Computed values

YAG (Y3Al5O12) in Ia-3d, Cu on Al's site, on the 16a site with 6 O neighbours at a mean 1.92 Å by DD-RSH-CAM (remark: this method missed its lab check) -> lowest stable charge -2 e
CaF2 in Fm-3m, Se on F's site by r2SCAN with HSE06 band edges (remark: a further charge may be stable; this method missed its lab check) -> lowest stable charge -1 e